Calculated properties

## InGaZnO4 in the amorphous state, O atom (bonded to 3 In and 1 Ga; 2.99 Å from the defect) at interstitial H (charge -1; as H on metal; nearest metals Zn at 1.6 Å, Zn at 1.8 Å, Ga at 2.6 Å, Zn at 2.7 Å and In at 3.2 Å)
DFT-r2SCAN results
remark: such values missed their lab check; a learned potential made the glass; usually not the lowest form at this charge
electric quadrupole coupling constant C_Q of the O-17 nucleus: -2.67 MHz
EFG tensor asymmetry: 0.82

## a single Cu adatom on Co(0001) with Ir in a quarter of its top layer
RPBE results
remark: the added element's arrangement is assumed
distance to the closest Co atom at the transition state for the easiest surface hop: 2.39 Å
Δz from the clean surface's topmost atom, at the saddle point of the hop with the lowest activation energy: 2.01 Å
QTAIM (Bader) charge at the saddle point of the lowest-barrier hop: 0.13 e
absolute value of the Hirshfeld-projected spin moment on the adatom, easiest-hop TS: 0.08 Bohr magnetons

## Hf0.5Zr0.5O2 (polar orthorhombic Pca2₁) doped with Sb on 12.5% of the cation sublattice and charge-balanced by vacancies on 3.12% of O sites, at zero stress, single quasirandom Hf14Zr14Sb4O62 supercell without domain walls, tensor axes: 1 long axis, 3 along P (P = 0 in fluorite)
DFT-r2SCAN results
remark: not checked against measurements
elastic tensor component C11: 251 GPa
elastic tensor component C22: 311 GPa
elastic tensor component C33: 299 GPa
elastic tensor component C23: 94 GPa
elastic tensor component C13: 69 GPa
elastic tensor component C12: 104 GPa

## alpha-aluminum(III) oxide (space group No. 167), gold in an interstitial position, total magnetic moment 0 μB for q = +5 and 1 μB for q = +4
DFT-r2SCAN results
remark: the same atoms are lower as another defect; one charge is never the lowest (negative U); an unsure charge correction; one charge would lose its carrier to a band; the carrier changes its orbital on the way; from an extrapolated curve; such barriers missed their lab check, and real ones can be far lower
Marcus barrier for hole capture in charge state +4: 0.60 eV

## gas-phase reaction e + RuS2 → RuS + S⁺ + 2e
CCSD(T)//ωB97X-D3(BJ) results
remark: not checked against measurements; some of this molecule's thresholds have a large triples correction; a ground state's spin is unsure
E_th (thermochemical, 0 K): 14.10 eV

## wurtzite AlN with Zn on 8.33% of the cation sites and V on 4.17% of the cation sites, stress-free, one quasi-random Al42Zn4V2N48 cell
DFT (LDA) results
remark: not checked against measurements
lattice parameter a: 3.101 Å
lattice parameter c: 4.966 Å

## Si(111) with adsorbed H covering the rest of the surface, band of the bend of SiH bonded to two Cl and Si (2 modes per cell) at the reacting site after the step SiH2Cl2(g) → SiHCl2* + H* (at two neighbouring top atoms (bare Si and bare Si)), in-plane cell area of 1.2 nm²
rev-vdW-DF2 results
remark: the product may have lower forms
mean harmonic wavenumber weighted by IR intensity: 735 1/cm

## 3C-carborundum, tungsten substitutional on silicon, net charge +2 per defect, number density 1 x 10^20/cm^3, scattering by free charge carriers excluded
r²SCAN + T-matrix and Boltzmann transport results
remark: this method missed its lab check on dopants that give free carriers
κ_L (300 K, defect mass perturbation only): 178 W/mK

## ZB gallium monoarsenide, arsenic interstitial, charge +1, atom: As with 1 Ga at 2.30 Å and 2 As at 2.43 Å, part of the defect
HSE06 ΔSCF on r²SCAN geometries results
remark: such values missed their lab check; one k-point can split like atoms by about 0.3 eV
As 3d core-level shift relative to the perfect crystal: 0.40 eV

## the gas-phase dissociation RhCl(CO)⁺ → Rh(CO)⁺ + Cl
ωB97M-V//ωB97X-D3(BJ) results
remark: not checked against measurements
D(0 K): 1.86 eV

## methyl-functionalized amorphous SiO2 (model of SiOCH) with 2.8 Si-CH3/nm² and 1.4 OH/nm², bis(ethylcyclopentadienyl)ruthenium adsorbed on a full inhibitor layer of (dimethylamino)dimethyl(octyl)silane (bound by SiMe2(nOct)(NMe2) + H* → SiC10H23* + C2H7N; 0.7 per nm²), A = 1.45 nm² per cell
transition-state theory on HSE06-D3(BJ)//r²SCAN+rVV10 results
remark: not checked against measurements; one patch of a glass that a learned potential made; the slab may have a lower form; with estimated vibrations
Arrhenius activation energy of molecular desorption at 250 °C: 0.62 eV
common logarithm of k_des in s⁻¹ for the molecularly adsorbed species leaving intact at 150 °C: 10.8
common logarithm of k_des in s⁻¹ for the molecularly adsorbed species leaving intact at 250 °C: 12.2

## clean (110) surface of tungsten, reaction MoOCl4 → MoOCl3* + Cl* at a full inhibitor layer of pyridine (bound by pyridine → C5H4N* + ½ H2; 4.7 per nm²), 1.48 nm² surface unit cell, gas-phase pressure of 10 Pa
transition-state theory on optB88-vdW//r²SCAN+rVV10 results
remark: not checked against measurements; each molecule is taken to wait as the bound ion; the adsorbed precursor is ionized, so this holds only at about one per cell; the inhibitors move aside, over an unknown barrier; the product can fall back, so it assumes a further step that takes 1 s; with estimated vibrations
lg(r_net / s⁻¹) per site, competing pathways excluded, T = 250 °C: -13.2
lg(r_net / s⁻¹) per site, competing pathways excluded, T = 400 °C: -10.5
lg(r_net / s⁻¹) per site, competing pathways excluded, T = 550 °C: -8.9

## reactant complex of the gas-phase reaction HN(CH3)2 + SiCl(OSiH3)3 → HCl + Si(OSiH3)3(N(CH3)2), singlet; second reactant: a molecular model of a chloride; surface modeled: silica
ωB97X-D3(BJ) results
H–N distance (bond broken in the reaction): 1.01 Å
bond order (Mayer) of the H–N bond broken on going from reactants to products: 0.95
Si–Cl distance (bond broken in the reaction): 2.05 Å
bond order (Mayer) of the Si–Cl bond broken on going from reactants to products: 1.12
hydrogen–chlorine distance for the bond that the reaction forms: 2.85 Å
Mayer bond order of the H–Cl bond formed in the reaction: 0.00

## ditantalum carbide (space group No. 164), silver diffusion by exchange with a vacancy, substituting for Ta, as a complex with a vacant Ta site
optB86b-vdW on r²SCAN geometries results
remark: the same calculation in r2SCAN missed its lab check
extrinsic diffusion activation energy (fixed vacancy concentration): 2.13 eV

## wurtzite Ga0.75Sc0.25N with Al on 33.3% of the cation sites, stress-free, one quasi-random Ga20Al16Sc12N48 cell
DFT-HSE06 results
remark: not checked against measurements
√(C_33^D/ρ): 8.10 km/s

## copper (space group No. 225), C_i–F_Cu defect pair, supercell, N_sites = 108
DFT-r2SCAN results
remark: not checked against measurements; only an order of magnitude, with no vibrational entropy
common logarithm of the equilibrium pair formation constant at 100 °C (pairs over the product of unbound solutes, each normalised per host atom, at infinite dilution): 3.2
common logarithm of the equilibrium pair formation constant at 400 °C (pairs over the product of unbound solutes, each normalised per host atom, at infinite dilution): 1.8

## β-gallium sesquioxide, aluminum substitutional on gallium next to the gallium vacancy, charge -1, spin 1, on the Ga site with 4 O at a mean 1.84 Å and the Ga site with 4 O at a mean 1.84 Å, about C2h symmetry, nucleus: Al with 6 O at 1.91 to 1.98 Å, part of the defect, 3.73 Å from the atom with the most spin
DD-PBE0 on HSE06 geometries results
quadrupole coupling constant C_Q(²⁷Al): 5.97 MHz
atomic spin population (Voronoi partitioning): 0.000 electrons

## *Ti(NH)I → *Ti(NH) + *I on the N/Ti-terminated TiN(100) facet
RPBE//rev-vdW-DF2 results
remark: this method puts whole depositions too far uphill
energy change of the surface reaction, each species adsorbed on its own: 1.29 eV

## amorphous In2O3, In atom (with a share of the trapped electrons; neighbours O at 2.14, 2.15, 2.17, 2.18 and 2.27 Å; nearest metal In at 3.12 Å; 2.39 Å from the defect) at an O vacancy (charge 0; the missing O was bonded to 3 In; nearest metals In at 1.9 Å, In at 2.4 Å, In at 3.1 Å, In at 3.7 Å and In at 3.8 Å)
r²SCAN ΔSCF results
remark: not checked against measurements; a learned potential made the glass; the structure isn't a minimum in HSE06; it may ionize in a larger cell; includes a lasting rearrangement of the glass
In 3d core-level binding energy shift relative to the In average in the defect-free film: -0.12 eV

## hafnium(III) nitride (space group No. 225), fluorine in an interstitial position, energetically preferred site, F with 4 Hf and 4 N neighbors
DFT-r2SCAN results
lowest of the three local vibrational mode energies of F (host atoms fixed): 71 meV
intermediate ħω of the three localized F modes in a rigid host lattice: 71 meV
highest vibrational mode energy ħω of F (host atoms fixed): 71 meV

## pristine (0001) facet of Ru, ordered monolayer of the alkyne C8H6 (R-C≡CH → RCC* + ½ H2, R = phenyl), molecular coverage 3.97 nm⁻², 2 per periodic cell
rev-vdW-DF2 results
remark: this kind of calculation missed its lab check; such changes were mostly too negative
Φ_coated − Φ_uncoated: -1.24 eV

## gas-phase reaction e + SnClBr2 → SnBr2 + Cl⁺ + 2e
CCSD(T)//ωB97X-D3(BJ) results
remark: not checked against measurements
E_th (thermochemical, 0 K): 14.77 eV

## N-terminated rock-salt TiN(111), 7 atomic planes thick, sandwiched between MnP-type NiSi(010), lowest layer named first, shared in-plane supercell holding 4:15:4 surface cells, peak strain 3.7%, angle between close-packed rows across the lower interface 5°, across the upper 5°
DFT-r2SCAN results
remark: an idealized interface
interlayer separation d (TiN/upper NiSi): 1.59 Å
smallest nitrogen-silicon distance between the TiN and the upper NiSi: 1.72 Å
smallest nitrogen-nickel distance between the TiN and the upper NiSi: 1.84 Å
smallest titanium-silicon distance between the TiN and the upper NiSi: 2.79 Å
smallest titanium-nickel distance between the TiN and the upper NiSi: 2.70 Å

## Sn adatom defect on a suspended 1T-SnSe2 monolayer
DFT-HSE06 results
remark: depends on the cell's size; such values missed their lab check
ε(+2/+1) − E_v: 0.55 eV
E_c − ε(+2/+1): 0.97 eV
position of the +2/+1 defect transition level relative to E_vac: -6.03 eV
ε(+1/0) − E_v: 1.03 eV
donor ionization energy (+1/0): 0.50 eV
position of the +1/0 defect transition level relative to E_vac: -5.55 eV